Computed values

α-cristobalite SiO2(101) with 4.9 single silanols per nm², N atom (in C3H10HfNO2; bonded to 2 C and Hf) of the adsorbed product of the step O-Hf(NEtMe)2(OH)* + H2O → O-Hf(NEtMe)(OH)2* + HNEtMe (earlier: Hf(NEtMe)4 binds at O-H and loses NEtMe as HNEtMe, then H2O replaces the grafted group's NEtMe with OH, releasing HNEtMe), coverage 0.61 per nm² / r2SCAN+rVV10 (remark: the product may have lower forms) / bonded N–C distance 1.46 Å / bonded N–Hf distance 2.00 Å / height above the topmost non-hydrogen atom of the adsorbate-free surface 2.7 Å
4H-silicon carbide, pair made of nitrogen in an interstitial position and nitrogen in an interstitial position, 4H polytype, charge 0, C1 symmetry / HSE06 at r2SCAN's lattice / shortest N–C bond length at the defect 1.428 Å / 2nd-shortest N-C bond distance at the defect site 1.452 Å
H_fcc/Ru(0001) at θ_H = 1, N atom (in C11H24N3Zr, which has no bond to the surface; bonded to 2 C and Zr; one of 2 alike) of reacted ZrCp(NMe2)3 (turned into C11H24N3Zr (with H from the slab, with no bond to the surface)), coverage 0.99 per nm² / r2SCAN+rVV10 (remark: other products may be lower) / bonded N–C distance 1.45 Å / bonded N–Zr distance 2.06 Å / height above the topmost non-hydrogen atom of the adsorbate-free surface 6.4 Å